First-principles data

[PET-MAD-S 1.6 (machine-learned potential)] HgTe (space group P3221), +2.25% biaxial strain in the (0001) plane: E_strain = 1.791 meV per atom, direction-averaged in-plane stress σ_ip (positive for tension) = 0.391 GPa